HSE06 predicts that Sb₂Ga₃BP₆ (space group No. 25) (remark: doubtful: it includes the strain energy of another functional's geometry) has a heat of formation of 0.00 eV atom⁻¹.